| crystal | space group | case | method | remark | result |
|---|---|---|---|---|---|
| m-HfO$_2$ | - | substitutional N on the O site (4-fold site), 6.25% N doping | DFT-PBEsol | - | length of lattice vector a 5.045 Å; b-axis lattice constant 5.194 Å; c-axis lattice parameter 5.279 Å; mean dopant-site bond length (CN = 4) 2.194 Å; relative change in volume per atom 0.614 % |
| SnSSe | #109 | - | DFT-PBEsol | - | length of lattice vector a 7.476 Å; c-axis lattice parameter 10.59 Å; ρ$_{calc}$ 5.158 g cm⁻³; mean NN distance 2.619 Å; minimum nearest-neighbour distance 2.584 Å |
| InGa4Al2Sb7 | Cm | - | DFT-PBEsol | - | length of lattice vector a 7.579 Å; b-axis lattice constant 4.376 Å; c-axis lattice parameter 25.15 Å |
| Li$_2$PbGeSe$_4$ | #82 | substitutional Sn on the Pb site, 1 of 4 replaced | PBE+D3(BJ) | doubtful: it includes the strain energy of another functional's geometry | ΔE$_{sub}$ 0.32 eV |
| Ti2NbAl8 | Cm | - | r2SCAN+rVV10 | - | theoretical E$_g$ 0.00 eV |
| InGa$_5$N$_6$ | #146 | substitutional Ni on the Ga site (site 3 of 3), 1 of 10 replaced | DFT-PBEsol | - | ΔE$_{sub}$ 3.37 eV |
| TiTaW$_2$ | #35 | (010) surface, d$_{slab}$ = 6.9 Å | EAM (force field) | - | surface energy 2.08 J m⁻² |
| body-centered cubic Au | - | - | DFT (r2SCAN) | doubtful | near-Fermi-level density of states (DOS, window half-width ≈ 0.2 eV) 0.263 states/eV per atom |
| Si5GeN8 | I-4 | - | HSE06@PBE | - | theoretical E$_g$ 5.16 eV |
| hP12-WB$_2$ | #194 | - | rSCAN | doubtful: the average over energy may be far from the value at the Fermi level itself, and can even change the other way | near-Fermi-level density of states (DOS, window half-width ≈ 0.4 eV) 0.265 states/eV per atom |
| Ba$_5$SrO$_6$ | #12 | neutral Ba vacancy (site 1 of 3), relative to the pure elements, supercell of 24 atoms | SCAN | doubtful: it includes the strain energy of another functional's geometry | defect formation enthalpy ΔH$_f$ 7.11 eV |
| Au$_9$Cd$_3$SnPb$_2$ | #146 | - | revPBE | - | heat of formation -0.05 eV/atom |